r2SCAN+rVV10 gives C17H20ClN (P21) a C 2p orbital occupancy per atom of 2.9, a C 2p-band center vs. VBM (occupied states) of -4.78 eV, a H 1s orbital occupancy per atom of 0.7, a H 1s-band center vs. VBM (occupied states) of -5.47 eV, a N 2p orbital occupancy per atom of 3.3 and a N 2p-band center vs. VBM (occupied states) of -3.46 eV.